First-principles data

HSEsol predicts that the (11-20) surface of CsAcS2 (space group R-3m) (11.1 Å film) (remark: doubtful: it includes the strain energy of another functional's geometry) has an E_surf of 0.63 J/m².